With LDA, we obtain for ordered Cd0.25Zn0.75Se0.25S0.75 (space group Amm2) an average volume per atom of 20.5 Å³/atom.
Calculations on InGaAlN3 (space group Cm) with TM (remark: doubtful) yield an orientationally averaged effective hole mass (harmonic average) of 0.403 mₑ.
With r2SCAN, we obtain for ordered In0.75Ga0.25As0.25Sb0.75 (space group R3m) (in the In3GaPSb3 lattice) a mean nearest-neighbour distance of 2.680 angstrom and an average distance from the As site to its 4 nearest neighbors of 2.673 angstrom.
With GW (G₀W₀@HSE06), we obtain for GaAl5P6 (space group P-4m2) (pressurized to 1 GPa) a calculated minimum vertical band gap of 2.459 eV.
With LDA, we obtain for CrRu2Si (space group R-3m) a highest spin moment of any atom of 1.948 μB.
With MS2, we obtain for ordered Cs1.5K0.5Se (space group P-4m2) a calculated energy band gap of 2.12 eV.
Calculations on TiSi6C7 (space group R3m) with PET-OMAD-S (machine-learned potential) yield a bulk modulus B of 202 GPa.
With vdW-DF3-opt2, we obtain for NaHf2N3 (space group P-3m1) (+0.5% isotropic strain within the (0001) plane) (remark: without LO-TO splitting) a highest optical phonon frequency at Γ of 628 cm-1.
Calculations on TiY3N4 (space group Pm) with r2SCAN (remark: without LO-TO splitting) yield a highest optical phonon frequency at Γ of 571 cm-1.
Calculations on Al3SbTe2 (space group C2/m) with HISS yield a calculated energy band gap of 0.00 eV.
Calculations on LaAu2ZnGa2 (space group P-3m1) with r2SCAN yield an average volume per atom of 20.0 Å³/atom.
With PBEsol, we obtain for La3YSc2Se3S3 (space group Cm) (in the La3YLu2Se3S3 lattice) a calculated energy band gap of 0.00 eV.
With r2SCAN, we obtain for IrPtAg2Cu6 (space group Pm) a Pt–neighbour distance averaged over the 12 closest atoms of 2.671 angstrom and an Ir–neighbour distance averaged over the 12 closest atoms of 2.663 angstrom.
Calculations on strontium molybdenum trioxide (space group C2/m) with r2SCAN yield a Mo–neighbour distance averaged over the 6 closest atoms of 1.986 angstrom.
With MACE-MPA-0 (machine-learned potential), we obtain for IrCuAl4 (space group R-3m) a lowest Γ-point phonon frequency excluding acoustic modes (imaginary reported as negative) of 83.95 cm-1.
With optB88-vdW, we obtain for Sr2CN2F2 (space group P-3m1) (uniaxially strained by -0.5% along [1-100]) an average volume per atom of 16.8 Å³/atom.